First-principles data

compound; system; functional; remark; result
clean (110) surface of tungsten; "reaction HfCp(OMe)3 → Hf(C5H5)(OMe)2* + OMe* (HfCp(OMe)3 = (cyclopentadienyl)trimethoxohafnium) at a full inhibitor layer of aniline (bound by aniline → C6H6N* + ½ H2; 2.7 per nm²), supercell area 1.48 nm², p_gas = 10 Pa"; transition-state theory on rev-vdW-DF2//r²SCAN+rVV10; "not checked against measurements; from a constrained structure, not a true saddle; the final products' energy is unknown; with estimated vibrations"; "log₁₀ of the net reaction rate per surface site (s⁻¹) at 150 °C, side reactions ignored -34.5; log₁₀ of the net reaction rate per surface site (s⁻¹) at 250 °C, side reactions ignored -29.1; log₁₀ of the net reaction rate per surface site (s⁻¹) at 350 °C, side reactions ignored -25.4"
bare TiN(100) slab; "reaction Ru(cymene)(chd) → Ru(chd)* + cymene* (Ru(cymene)(chd) = (1,3-cyclohexadiene)(p-cymene)ruthenium) at a full inhibitor layer of aniline (bound by aniline → C6H6N* + ½ H2; 4.5 per nm²), supercell area 1.78 nm², p_gas = 10 Pa"; transition-state theory on rev-vdW-DF2//r²SCAN+rVV10; "not checked against measurements; a surface atom is drawn up, over an unknown barrier; from a constrained structure, not a true saddle; its electronic state is in doubt; the final products' energy is unknown; with estimated vibrations"; "log₁₀ of the net reaction rate per surface site (s⁻¹) at 150 °C, side reactions ignored -68.2; log₁₀ of the net reaction rate per surface site (s⁻¹) at 250 °C, side reactions ignored -55.6; log₁₀ of the net reaction rate per surface site (s⁻¹) at 350 °C, side reactions ignored -47.1"
bare Cu(110); "reaction Ru(tmm)(CO)3 → Ru(CO)3* + tmm* (Ru(tmm)(CO)3 = tricarbonyl(trimethylenemethane)ruthenium) at a full inhibitor layer of aniline (bound by aniline → C6H6N* + ½ H2; 3.7 per nm²), 1.08 nm² cell, gas at 10 Pa"; transition-state theory on r²SCAN+rVV10; "not checked against measurements; a surface atom is drawn up, over an unknown barrier; from a constrained structure, not a true saddle; the final products' energy is unknown; with estimated vibrations"; "log₁₀ of the net reaction rate per surface site (s⁻¹) at 150 °C, side reactions ignored -47.5; log₁₀ of the net reaction rate per surface site (s⁻¹) at 250 °C, side reactions ignored -38.7; log₁₀ of the net reaction rate per surface site (s⁻¹) at 350 °C, side reactions ignored -32.6"
a-InGaZnO4 with an OH site density of 6.9 sites/nm²; reaction RuCp2 → Ru(C5H5)* + C5H5* (RuCp2 = bis(cyclopentadienyl)ruthenium), supercell area 1.16 nm², p_gas = 10 Pa; transition-state theory on HSE06-D3(BJ)//r²SCAN+rVV10; "r2SCAN+rVV10 missed its lab check on sticking probabilities; one patch of a glass that a learned potential made; other bonds change too; the product can fall back, so it assumes a further step that takes 1 s; the saddle may be that of another motion; the slab has a lower form; with estimated vibrations"; "log₁₀ of the net reaction rate per surface site (s⁻¹) at 150 °C, side reactions ignored -27.0; log₁₀ of the net reaction rate per surface site (s⁻¹) at 250 °C, side reactions ignored -24.4; log₁₀ of the net reaction rate per surface site (s⁻¹) at 350 °C, side reactions ignored -22.7; log₁₀ of the net reaction rate per surface site (s⁻¹) at 450 °C, side reactions ignored -21.4"
Ru(0001), with a quarter layer of O in hcp hollows (2×2); "reaction [C6H6N]* + MoO2Cl2 → Cl* + [C6H6N]MoO2Cl* at a full inhibitor layer of aniline (bound by aniline → C6H6N* + ½ H2; 4.0 per nm²), 1.76 nm² cell, gas at 10 Pa"; transition-state theory on optB88-vdW//r²SCAN+rVV10; "not checked against measurements; from a constrained structure, not a true saddle; the product can fall back, so it assumes a further step that takes 1 s; with estimated vibrations"; "log₁₀ of the net reaction rate per surface site (s⁻¹) at 250 °C, side reactions ignored -19.3; log₁₀ of the net reaction rate per surface site (s⁻¹) at 400 °C, side reactions ignored -18.0; log₁₀ of the net reaction rate per surface site (s⁻¹) at 550 °C, side reactions ignored -17.1"
hydroxylated (0001) surface of wurtzite ZnO with 5.6 bridging OH groups per nm²; "reaction HfCl4 → HfCl3* + Cl* at a full inhibitor layer of butanethiol (bound by BuSH + OH* → C4H9S* + H2O; 5.5 per nm²), supercell area 1.44 nm², p_gas = 10 Pa"; transition-state theory on r²SCAN+rVV10; "not checked against measurements; a higher saddle may lie on the way; an unconfirmed saddle; in the adsorbed product the ligand only bridges to the surface; other bonds change too; the polar slab has an unscreened field; the product can fall back, so it assumes a further step that takes 1 s; with estimated vibrations"; "log₁₀ of the net reaction rate per surface site (s⁻¹) at 150 °C, side reactions ignored -33.5; log₁₀ of the net reaction rate per surface site (s⁻¹) at 250 °C, side reactions ignored -29.6; log₁₀ of the net reaction rate per surface site (s⁻¹) at 350 °C, side reactions ignored -27.0"
bare TiSi2 (C54) (001); "reaction C5H13O2Si* + H2O → C5H14O3Si + H* at a full inhibitor layer of trimethoxy(propyl)silane (bound by Si(nPr)(OMe)3 → SiC5H13O2* + CH3O*; 1.3 per nm²), supercell area 1.57 nm², p_gas = 10 Pa"; transition-state theory on rev-vdW-DF2//r²SCAN+rVV10; "r2SCAN+rVV10 missed its lab check on layers' densities and losses; a higher saddle may lie on the way; other bonds change too; the slab has a lower form; with estimated vibrations"; "log₁₀ of the net reaction rate per surface site (s⁻¹) at 150 °C, side reactions ignored 0.1; log₁₀ of the net reaction rate per surface site (s⁻¹) at 250 °C, side reactions ignored 1.2; log₁₀ of the net reaction rate per surface site (s⁻¹) at 350 °C, side reactions ignored 1.4; log₁₀ of the net reaction rate per surface site (s⁻¹) at 450 °C, side reactions ignored 1.5"
rutile SnO2(110) with 4.7 nm⁻² terminal OH and 4.7 nm⁻² bridging OH; reaction O-H* + Ru(tmm)(CO)3 → O-Ru(CO)3(tmm·H)* (Ru(tmm)(CO)3 = tricarbonyl(trimethylenemethane)ruthenium), supercell area 1.29 nm², p_gas = 10 Pa; transition-state theory on ωB97M-V//r²SCAN+rVV10; "r2SCAN+rVV10 missed its lab check on sticking probabilities; a lower path may exist; other bonds change too; sensitive to the slab's thickness; the product can fall back, so it assumes a further step that takes 1 s"; "log₁₀ of the net reaction rate per surface site (s⁻¹) at 150 °C, side reactions ignored -9.6; log₁₀ of the net reaction rate per surface site (s⁻¹) at 250 °C, side reactions ignored -10.4; log₁₀ of the net reaction rate per surface site (s⁻¹) at 350 °C, side reactions ignored -11.0; log₁₀ of the net reaction rate per surface site (s⁻¹) at 450 °C, side reactions ignored -11.3"
a-HfO2 with an OH site density of 6.7 sites/nm²; reaction Hf(OiPr)4 → Hf(OiPr)3* + OiPr* (Hf(OiPr)4 = tetraisopropoxohafnium), supercell area 2.39 nm², p_gas = 10 Pa; transition-state theory on r²SCAN+rVV10; "this method missed its lab check on sticking probabilities; one patch of a glass that a learned potential made; other bonds change too; the product can fall back, so it assumes a further step that takes 1 s; the saddle may be that of another motion; with estimated vibrations"; "log₁₀ of the net reaction rate per surface site (s⁻¹) at 150 °C, side reactions ignored -7.6; log₁₀ of the net reaction rate per surface site (s⁻¹) at 250 °C, side reactions ignored -6.2; log₁₀ of the net reaction rate per surface site (s⁻¹) at 350 °C, side reactions ignored -5.3; log₁₀ of the net reaction rate per surface site (s⁻¹) at 450 °C, side reactions ignored -4.6"
SiOCH, modeled as methylated amorphous SiO2 with 2.8 Si-CH3 and 1.4 OH per nm²; "reaction O-H* + Ir(MeCp)(chd) → O-Ir(MeCp)(chd·H)* (Ir(MeCp)(chd) = (1,3-cyclohexadiene)(methylcyclopentadienyl)iridium) at a full inhibitor layer of (dimethylamino)trimethylsilane (bound by SiMe3(NMe2) + H* → SiC3H9* + C2H7N; 0.7 per nm²), supercell area 1.45 nm², p_gas = 10 Pa"; transition-state theory on HSE06-D3(BJ)//r²SCAN+rVV10; "not checked against measurements; one patch of a glass that a learned potential made; the product can fall back, so it assumes a further step that takes 1 s; the slab may have a lower form; with estimated vibrations"; "log₁₀ of the net reaction rate per surface site (s⁻¹) at 150 °C, side reactions ignored -19.5; log₁₀ of the net reaction rate per surface site (s⁻¹) at 250 °C, side reactions ignored -17.3; log₁₀ of the net reaction rate per surface site (s⁻¹) at 350 °C, side reactions ignored -17.0"
w-CoO(0001) with a bridging OH density of 5.7 × 10¹⁴ cm⁻² (Co native oxide model); "reaction O-H* + Ru(tmm)(CO)3 → O-Ru(CO)3(tmm·H)* (Ru(tmm)(CO)3 = tricarbonyl(trimethylenemethane)ruthenium) at a full inhibitor layer of 3-hexyne (bound by hexyne + H* → C6H11*; 2.8 per nm²), less one molecule per cell,, supercell area 1.40 nm², p_gas = 10 Pa"; transition-state theory on optB88-vdW//r²SCAN+rVV10; "not checked against measurements; the product can fall back, so it assumes a further step that takes 1 s; this method nearly closes the oxide's gap; with estimated vibrations"; "log₁₀ of the net reaction rate per surface site (s⁻¹) at 150 °C, side reactions ignored -13.4; log₁₀ of the net reaction rate per surface site (s⁻¹) at 250 °C, side reactions ignored -13.5; log₁₀ of the net reaction rate per surface site (s⁻¹) at 350 °C, side reactions ignored -13.5"
a-Al2O3 with an OH site density of 7.2 sites/nm²; "reaction [C6H6N]* + ZnEt2 → Et* + [C6H6N]ZnEt (ZnEt2 = diethylzinc) at a full inhibitor layer of aniline (bound by aniline + OH* → C6H6N* + H2O; 4.5 per nm²), supercell area 1.11 nm², p_gas = 10 Pa"; transition-state theory on ωB97M-V//r²SCAN+rVV10; "not checked against measurements; a higher saddle may lie on the way; one patch of a glass that a learned potential made; the slab has a lower form; with estimated vibrations"; "log₁₀ of the net reaction rate per surface site (s⁻¹) at 150 °C, side reactions ignored -23.3; log₁₀ of the net reaction rate per surface site (s⁻¹) at 250 °C, side reactions ignored -19.1; log₁₀ of the net reaction rate per surface site (s⁻¹) at 350 °C, side reactions ignored -16.2"